Calculated properties

Within r2SCAN+rVV10, Ba4TiBi4 in P-43n is found to have a volume of 41.9 Å3/atom.
hexagonal Na4CaOs3O12 in P-6 was studied in r²SCAN, where its volume equals 12.2 Å3/atom.